Calculations on tantalum diffusion in bulk face-centered cubic copper with DFT (PBEsol) (remark: the same calculation in r2SCAN missed its lab check) yield a Q (formation + migration) of 1.97 eV.